Calculated properties

[HSE06 hybrid DFT] CuAu-ordered CuInS2 (space group P-4m2), +1% biaxial strain in the (100) plane: calculated lowest direct band-gap energy E_dir = 1.150 eV, energy relative to the unstrained structure = 1.688 meV/atom, direction-averaged in-plane stress σip (positive for tension) = 1.248 GPa [expt.: unstrained CuInS2 (I-42d): band gap = 1.53 eV (bulk)]
[HSEsol] chalcopyrite lithium aluminum ditelluride: calculated lowest direct band-gap energy E_dir = 3.028 eV